compound & space group & theory & frequency of the lowest Γ-point optical mode (negative values denote imaginary frequencies) [cm-1] \\
\hline
Ti & P6/mmm & rVV10 & 133.0 \\